Simulation summary

HZO [Pc, No. 7], pair made of Hf-site La and a vacant O site, polar orthorhombic phase, Hf and Zr in alternate (001) planes, charge +2, spin 1/2, on the O site with 2 Hf and 1 Zr at a mean 2.11 Å, about C1 symmetry, nucleus: Hf with 7 O at 2.01 to 2.24 Å, 2.2 Å from the atom with the most spin by HSE06 (remark: the defect's images may have set the spin's place; the isotropic part lacks core polarization) → ¹⁷⁷Hf HFC principal value A_ii (lowest in magnitude) -20.9 MHz, ¹⁷⁷Hf principal hyperfine coupling constant (middle by magnitude) -22.0 MHz, largest-magnitude principal value of the ¹⁷⁷Hf hyperfine tensor -23.9 MHz
a-InGaZnO₄ (cooling rate 270 K/ps), O atom (bonded to 2 In, 1 Ga and 1 Zn; 3.07 Å from the defect) at an O vacancy (charge +2; the missing O was bonded to 1 In and 2 Ga; nearest metals Ga at 2.0 Å, In at 2.1 Å, In at 2.8 Å, Ga at 3.0 Å and Ga at 3.1 Å) by r2SCAN (remark: such values missed their lab check; a learned potential made the glass) → ¹⁷O NMR quadrupolar coupling parameter C_Q 4.08 MHz, EFG asymmetry parameter η 0.33
SiH3SiHSiH3 adsorbed on Si-terminated Mo3Si(110) precovered with 3.7 N(CH3)2 per nm², 1.35 nm² cell by r2SCAN+rVV10//rev-vdW-DF2 (remark: the same calculation in rev-vdW-DF2 missed its lab check on clean surfaces; the layer rearranges into a higher form than its reference, and a lower one may exist; an adsorbate has partly split; the search may have missed a lower arrangement of the layer) → ΔE_f [SiH₄(g)/H₂(g) reference] -1.97 eV, adsorption energy relative to that on the clean surface (positive = destabilized) 0.24 eV
non-defective Hf-O bond near the HfO₂-on-Si(001) interface, 1.7 Å into the amorphous HfO2 from interface 1, the upper (001) face of Si against HfO2, total charge 0, reaction: among the atoms of Hf-O + HF, a step that breaks Si-O, O-Hf, O-H and Hf-F and forms Si-F, O-H and O-Hf by r2SCAN (remark: one path at one site in one model; an end point may not be fully relaxed; not checked against measurements) → ΔE_rxn 1.49 eV